{"compound": "AuGa", "space_group": "I4/mcm, tetragonal", "method": "r2SCAN", "per-atom electron population of the occupied Au(5d) states": 9.6, "centroid of the occupied Au 5d PDOS (EF = 0) [eV]": -4.98, "per-atom electron population of the occupied Ga(4s) states": 1.3, "centroid of the occupied Ga 4s PDOS (EF = 0) [eV]": -6.55, "per-atom electron population of the occupied Ga(4p) states": 2.2, "centroid of the occupied Ga 4p PDOS (EF = 0) [eV]": -3.90}
{"compound": "La4Bi2N", "space_group": "I4/mmm, tetragonal", "method": "r2SCAN+rVV10", "per-atom electron population of the occupied Bi(6p) states": 3.7, "centroid of the occupied Bi 6p PDOS (EF = 0) [eV]": -2.61, "per-atom electron population of the occupied N(2p) states": 3.9, "centroid of the occupied N 2p PDOS (EF = 0) [eV]": -3.19}
{"compound": "CsRb2BiI6", "space_group": "R3, rhombohedral", "method": "r2SCAN+rVV10", "per-atom electron population of the occupied Bi(6p) states": 2.2, "per-atom electron population of the occupied I(5p) states": 5.5, "normalized first moment of the occupied I 5p projected density of states about the VBM [eV]": -0.70}
{"compound": "BaTa2N4", "space_group": "Cc, monoclinic", "method": "r2SCAN", "per-atom electron population of the occupied Ba(5p) states": 6.0, "normalized first moment of the occupied Ba 5p projected density of states about the VBM [eV]": -11.50, "per-atom electron population of the occupied Ta(5d) states": 2.8, "normalized first moment of the occupied Ta 5d projected density of states about the VBM [eV]": -2.94, "per-atom electron population of the occupied N(2p) states": 4.2, "normalized first moment of the occupied N 2p projected density of states about the VBM [eV]": -2.06}
{"compound": "Yb7Ni4InGe12", "space_group": "P4/m, tetragonal", "method": "r2SCAN", "per-atom electron population of the occupied Yb(5d) states": 2.0, "centroid of the occupied Yb 5d PDOS (EF = 0) [eV]": -3.99, "per-atom electron population of the occupied Yb(4f) states": 13.7, "centroid of the occupied Yb 4f PDOS (EF = 0) [eV]": -0.34, "per-atom electron population of the occupied Ni(3d) states": 8.9, "centroid of the occupied Ni 3d PDOS (EF = 0) [eV]": -2.38}
{"compound": "DyCo12B6", "space_group": "R-3m, rhombohedral", "method": "r2SCAN", "per-atom electron population of the occupied Dy(5d) states": 2.0, "centroid of the occupied Dy 5d PDOS (EF = 0) [eV]": -3.03, "per-atom electron population of the occupied Co(3d) states": 7.8, "centroid of the occupied Co 3d PDOS (EF = 0) [eV]": -2.33, "per-atom electron population of the occupied B(2p) states": 2.7, "centroid of the occupied B 2p PDOS (EF = 0) [eV]": -4.44}
{"compound": "VFe5Al2", "space_group": "I4/mmm, tetragonal", "method": "r2SCAN", "per-atom electron population of the occupied V(3d) states": 3.9, "centroid of the occupied V 3d PDOS (EF = 0) [eV]": -2.45, "per-atom electron population of the occupied Fe(3d) states": 6.8, "centroid of the occupied Fe 3d PDOS (EF = 0) [eV]": -2.78, "per-atom electron population of the occupied Al(3p) states": 2.6, "centroid of the occupied Al 3p PDOS (EF = 0) [eV]": -3.87}
{"compound": "Ba6RhAs2Br3", "space_group": "C2/m, monoclinic", "method": "r2SCAN+rVV10", "per-atom electron population of the occupied Ba(5p) states": 6.0, "normalized first moment of the occupied Ba 5p projected density of states about the VBM [eV]": -12.84, "per-atom electron population of the occupied Rh(4d) states": 9.2, "normalized first moment of the occupied Rh 4d projected density of states about the VBM [eV]": -0.56, "per-atom electron population of the occupied As(4s) states": 1.8, "normalized first moment of the occupied As 4s projected density of states about the VBM [eV]": -8.29}
{"compound": "Mn2Ni9Ga", "space_group": "P4/mmm, tetragonal", "method": "r2SCAN", "per-atom electron population of the occupied Ga(4p) states": 2.6, "centroid of the occupied Ga 4p PDOS (EF = 0) [eV]": -4.34}
{"compound": "NdCoAsO", "space_group": "P4/nmm", "method": "r2SCAN", "per-atom electron population of the occupied As(4p) states": 3.8, "centroid of the occupied As 4p PDOS (EF = 0) [eV]": -4.02, "per-atom electron population of the occupied O(2p) states": 4.8, "centroid of the occupied O 2p PDOS (EF = 0) [eV]": -4.13}
{"compound": "Y4ScMg", "space_group": "P4/mmm", "method": "r2SCAN", "per-atom electron population of the occupied Y(4d) states": 2.2, "centroid of the occupied Y 4d PDOS (EF = 0) [eV]": -0.92, "per-atom electron population of the occupied Sc(3d) states": 1.7, "centroid of the occupied Sc 3d PDOS (EF = 0) [eV]": -0.79}
{"compound": "RbZn2AsH2", "space_group": "Cmcm", "method": "r2SCAN", "per-atom electron population of the occupied As(4p) states": 4.7, "normalized first moment of the occupied As 4p projected density of states about the VBM [eV]": -1.42, "per-atom electron population of the occupied H(1s) states": 1.5, "normalized first moment of the occupied H 1s projected density of states about the VBM [eV]": -4.38}
{"compound": "Ra2Ag5AmS6", "space_group": "C2/m, monoclinic", "method": "r2SCAN", "per-atom electron population of the occupied Ag(4d) states": 9.8, "centroid of the occupied Ag 4d PDOS (EF = 0) [eV]": -3.82, "per-atom electron population of the occupied Am(6d) states": 2.1, "per-atom electron population of the occupied Am(5f) states": 6.4, "centroid of the occupied Am 5f PDOS (EF = 0) [eV]": -1.07, "per-atom electron population of the occupied S(3p) states": 5.0}
{"compound": "Heusler Ru2TiAl", "space_group": "Fm-3m", "method": "r2SCAN", "per-atom electron population of the occupied Ru(4d) states": 7.5, "centroid of the occupied Ru 4d PDOS (EF = 0) [eV]": -2.13, "per-atom electron population of the occupied Ti(3d) states": 2.7, "centroid of the occupied Ti 3d PDOS (EF = 0) [eV]": -2.10, "per-atom electron population of the occupied Al(3p) states": 2.2, "centroid of the occupied Al 3p PDOS (EF = 0) [eV]": -3.08}
{"compound": "CaTi2Bi2O", "space_group": "P4/mmm, tetragonal", "method": "r2SCAN", "per-atom electron population of the occupied O(2p) states": 4.9, "centroid of the occupied O 2p PDOS (EF = 0) [eV]": -6.32}
{"compound": "ZrWGe", "space_group": "Pnma, orthorhombic", "method": "r2SCAN", "per-atom electron population of the occupied Ge(4p) states": 3.0, "centroid of the occupied Ge 4p PDOS (EF = 0) [eV]": -3.91}
{"compound": "Sr2Zr2Sb2OF2", "space_group": "I4/mmm, tetragonal", "method": "r2SCAN", "per-atom electron population of the occupied O(2p) states": 4.9, "centroid of the occupied O 2p PDOS (EF = 0) [eV]": -6.11, "per-atom electron population of the occupied F(2p) states": 5.8, "centroid of the occupied F 2p PDOS (EF = 0) [eV]": -6.68}
{"compound": "K2ZrGe2O7", "space_group": "C2/c, monoclinic", "method": "r2SCAN", "per-atom electron population of the occupied Ge(4p) states": 1.0, "normalized first moment of the occupied Ge 4p projected density of states about the VBM [eV]": -3.56, "per-atom electron population of the occupied O(2p) states": 5.1, "normalized first moment of the occupied O 2p projected density of states about the VBM [eV]": -1.76}
{"compound": "Y3Mg2Pd2", "space_group": "Cmmm, orthorhombic", "method": "r2SCAN", "per-atom electron population of the occupied Y(4d) states": 2.2, "centroid of the occupied Y 4d PDOS (EF = 0) [eV]": -1.62, "per-atom electron population of the occupied Pd(4d) states": 9.4, "centroid of the occupied Pd 4d PDOS (EF = 0) [eV]": -3.42}
{"compound": "CaLaRhGe2", "space_group": "C2/m, monoclinic", "method": "r2SCAN", "per-atom electron population of the occupied La(5d) states": 2.0, "centroid of the occupied La 5d PDOS (EF = 0) [eV]": -2.37, "per-atom electron population of the occupied La(4f) states": 0.2, "centroid of the occupied La 4f PDOS (EF = 0) [eV]": -1.42, "per-atom electron population of the occupied Rh(4d) states": 8.5, "centroid of the occupied Rh 4d PDOS (EF = 0) [eV]": -2.26}
{"compound": "In3TiBr6", "space_group": "P21/c, monoclinic", "method": "r2SCAN+U+rVV10", "per-atom electron population of the occupied In(5s) states": 1.9, "normalized first moment of the occupied In 5s projected density of states about the VBM [eV]": -2.76, "per-atom electron population of the occupied In(5p) states": 0.9, "per-atom electron population of the occupied Ti(3d) states": 2.5, "normalized first moment of the occupied Ti 3d projected density of states about the VBM [eV]": -2.39, "per-atom electron population of the occupied Br(4p) states": 5.4}
{"compound": "BiAlO3", "space_group": "Pcca", "method": "r2SCAN", "per-atom electron population of the occupied Bi(6s) states": 1.7, "normalized first moment of the occupied Bi 6s projected density of states about the VBM [eV]": -8.24, "per-atom electron population of the occupied Bi(6p) states": 1.4, "normalized first moment of the occupied Bi 6p projected density of states about the VBM [eV]": -3.87, "per-atom electron population of the occupied Al(3p) states": 0.7, "normalized first moment of the occupied Al 3p projected density of states about the VBM [eV]": -3.95}
{"compound": "K2Pu2HfSe6", "space_group": "C2/m, monoclinic", "method": "r2SCAN+rVV10", "per-atom electron population of the occupied Se(4p) states": 4.6, "normalized first moment of the occupied Se 4p projected density of states about the VBM [eV]": -2.53}
{"compound": "C18H33N3O5", "space_group": "P1, triclinic", "method": "r2SCAN+rVV10", "per-atom electron population of the occupied N(2p) states": 3.6, "normalized first moment of the occupied N 2p projected density of states about the VBM [eV]": -5.45}